{"compound": "tetragonal MgRh2Al", "space_group": "P4/mmm", "system": "neutral Al antisite on the Mg site (Al_Mg), cell size N_atoms = 32", "method": "DFT (r2SCAN)", "mean outward shift of the defect site's first shell of neighbours [Å]": -0.025, "largest shift of a host atom [Å]": 0.052}
{"compound": "Ca2Pt4CuGe3", "space_group": "P-4m2", "system": "neutral Ca vacancy, 30-atom cell", "method": "DFT (r2SCAN)", "mean outward shift of the defect site's first shell of neighbours [Å]": -0.018, "largest shift of a host atom [Å]": 0.073}
{"compound": "orthorhombic InGa2Al3As6", "space_group": "Pmm2", "system": "neutral As-site vacancy (V_As) (next to 2 Ga and 2 In), cell size N_atoms = 24", "method": "DFT (r2SCAN)", "mean outward shift of the defect site's first shell of neighbours [Å]": -0.210, "largest shift of a host atom [Å]": 0.519}
{"compound": "monoclinic Cu2InAlS2Se2", "space_group": "C2", "system": "neutral Cu-site vacancy (V_Cu) (site 1 of 2), cell size N_atoms = 32", "method": "DFT (r2SCAN)", "mean outward shift of the defect site's first shell of neighbours [Å]": -0.054, "largest shift of a host atom [Å]": 0.107}